Computed values

| Crystal | Symmetry | System | Method | Energy of cleavage [J/m^2] |
|---|---|---|---|---|
| HfSSe | #156 | two-dimensional crystal, 2 layers | PBE+D3(BJ) | 0.43 |
| 3R-WS2 | #160 | two-dimensional crystal, 5 layers | PET-OMat-S+D3(BJ) (machine-learned potential) | 0.54 |
| Bi3SbTe6 | #8 | two-dimensional crystal, 1 layer | MACE-MPA-0+D3(BJ) (machine-learned potential) | 0.49 |
| BiAsSe2Te | #160 | two-dimensional crystal, 3 layers | SevenNet-l3i5+D3(BJ) (machine-learned potential) | 0.34 |